{"compound": "H3O⁺-assisted cleavage of the Ge–N bond in GeF3-NHGe(OH)3 (a model cluster for the oxidized germanium nitride surface) by HF in water", "system": "with 3 extra water molecules treated explicitly, 1 mol L⁻¹ preassembled etchant, via an associative pathway", "method": "ωB97M-V/C-PCM//B3LYP-D4", "remark": "this method missed its lab check; no saddle was found, so a constrained structure stands in for it", "Gibbs energy of the fourth transition state relative to the separated reactants (Ge-N breaks, 25 °C) [kJ/mol]": -7.8}
{"compound": "monoclinic ZrO2", "space_group": "P21/c", "system": "Ca on Zr's site next to a vacancy of O, in its lowest form at each charge", "method": "DD-r²SCAN", "remark": "the supercell may bias an open shell's anisotropy; not checked against measurements", "lowest principal value of the elastic dipole (positive if it expands the crystal) (charge -1, Fermi level at the valence band top) [eV]": 4.0, "middle principal value of the elastic dipole (positive if it expands the crystal) (charge -1, Fermi level at the valence band top) [eV]": 5.7, "highest principal value of the elastic dipole (positive if it expands the crystal) (charge -1, Fermi level at the valence band top) [eV]": 11.4}
{"compound": "α-tungsten monoboride", "space_group": "I4_1/amd", "system": "monocrystalline with (111) top facet, current flow along [1-10], zero surface specularity", "method": "r²SCAN + a Boltzmann size-effect model", "remark": "not checked against measurements; its bulk resistivity comes from a calculation that missed its lab check", "square-wire resistivity at 295 K (5 nm wide) [μΩ cm]": 27.1, "square-wire resistivity at 295 K (10 nm wide) [μΩ cm]": 20.1, "square-wire resistivity at 295 K (20 nm wide) [μΩ cm]": 16.5}
{"compound": "otherwise H-terminated Ge(001)-(2×1)", "system": "reaction SnH3* + H* → SnH2* + H2(g) (elimination from an adsorbed fragment; the group's H leaves with the other site's H) at the two atoms of one dimer (Ge-SnH3 and Ge-H), 2.56 nm² simulation cell", "method": "r²SCAN+rVV10", "remark": "the path's product lies well above the lowest", "zero-point correction to the reaction energy (to the separated products) [eV]": -0.14}
{"compound": "α-quartz silicon(IV) oxide", "space_group": "P3_221", "system": "gallium–zirconium complex (Ga_Si–Zr_Si), net magnetization 2 μB (q = +1), 1 μB (q = 0), metastable geometry for q = 0", "method": "HISS", "remark": "it has rearranged away from the named sites; the same atoms are lower as another defect", "mass-weighted displacement ΔQ between the charge states (+1/0) [amu^½ Å]": 14.27, "largest displacement of an atom between the charge states (+1/0) [Å]": 1.27}
{"compound": "3C-SiC", "space_group": "F-43m", "system": "Cu on Si's site, net spin 2 μB at charge +1 and 3 μB at charge 0", "method": "r²SCAN", "remark": "the spin is unsure; such values missed their lab check", "relaxation energy (charge +1, from the geometry of charge 0) [eV]": 0.13, "Huang Rhys factor (charge +1, from the geometry of charge 0)": 1.7, "effective phonon energy (charge +1, along the +1/0 configuration coordinate) [meV]": 47, "relaxation energy (charge 0, from the geometry of charge +1) [eV]": 0.14, "Huang Rhys factor (charge 0, from the geometry of charge +1)": 1.8, "effective phonon energy (charge 0, along the +1/0 configuration coordinate) [meV]": 54}
{"compound": "amorphous HfO2 with 6.7 OH groups/nm²", "system": "F atom (in ClF, which has no bond to the surface; bonded to Cl; accepting an H bond from O) of reacted ClF3 (split into ClF (with no bond to the surface) and 2 × F (on Hf)), surface concentration Γ = 0.84 nm⁻²", "method": "PBEsol ΔSCF on r²SCAN+rVV10 geometries", "remark": "not checked against measurements; one small patch, and a learned potential made the glass; other products may be lower; less sure, as electrons probably drifted into a level that the hole pulls down", "core-level F 1s binding-energy shift (relative to F bonded to Cl in gaseous ClF3, a mean over 3 such atoms) [eV]": -3.57}
{"compound": "IrSi(011) slab with one Zr atom substituted at the Ir site 0.8 Å below its Si-terminated surface", "system": "axes chosen so that b < a < c", "method": "rev-vdW-DF2", "height of Zr above the clean surface's top atoms [Å]": -0.30, "displacement of Zr from the lattice site [Å]": 0.55, "distance from Zr to the nearest Si [Å]": 2.62, "distance from Zr to the nearest Ir [Å]": 2.75, "Bader charge of Zr [e]": 1.50, "largest displacement of a host atom [Å]": 0.85}
{"compound": "polar o-phase (Pca21) Hf0.5Zr0.5O2 (010) film with 6 layers of metal ions and vacuum on both sides", "system": "clean slab, biaxial strain of +3%, polar axis along c, alternating Hf/Zr layers", "method": "one-shot HSE06 on r²SCAN+rVV10 orbitals and geometries", "remark": "not checked against measurements; it may have no barrier to the lower form; only metastable", "surface energy (mean of both faces, relative to the equally strained crystal) [J/m²]": 1.70, "energy relative to the bulk monoclinic (P21/c) phase without strain [meV per cation]": 629.3}
{"compound": "a 6-layer stack of WSe2 in AbA CaC AbA CaC AbA BcB stacking", "system": "sites lettered from the bottom, anions in capitals", "method": "HSE06 on r²SCAN+rVV10 geometries", "remark": "not checked against measurements", "share of the conduction band minimum on layer 5 from the bottom [%]": 14, "share of the conduction band minimum on layer 6 from the bottom [%]": 3}
{"compound": "Ir(C2H4)* → Ir* + C2H4* step on an IrAl(110) surface terminated by both Al and Ir and precovered with 5.9 AlCl per nm²", "system": "periodic surface cell of 1.02 square nanometres", "method": "harmonic transition-state theory on rev-vdW-DF2", "remark": "this method missed its lab check on clean surfaces' barriers; the layer rearranges into a higher form than its reference, and a lower one may exist; only an estimate, as no saddle converged", "log10 of the forward rate constant in s⁻¹ (200 °C)": -9.4, "log10 of the forward rate constant in s⁻¹ (300 °C)": -5.6, "log10 of the forward rate constant in s⁻¹ (400 °C)": -3.0}
{"compound": "clean Co(0001) surface", "system": "Cl atom (bonded to 3 Co of the surface) of reacted WOCl4 (split into Cl3OW (on Co) and Cl (on Co)), surface concentration Γ = 1.19 nm⁻²", "method": "r²SCAN ΔSCF on r²SCAN+rVV10 geometries", "remark": "not checked against measurements; other products may be lower", "core-level Cl 2p3/2 binding-energy shift (relative to Cl bonded to W in gaseous WOCl4, after adding the adsorbate-free surface's work function) [eV]": -2.41, "initial-state part of the Cl 2p3/2 shift (relative to Cl bonded to W in gaseous WOCl4, after adding the adsorbate-free surface's work function) [eV]": 0.17, "final-state (screening) part of the Cl 2p3/2 shift (relative to Cl bonded to W in gaseous WOCl4, after adding the adsorbate-free surface's work function) [eV]": -2.58}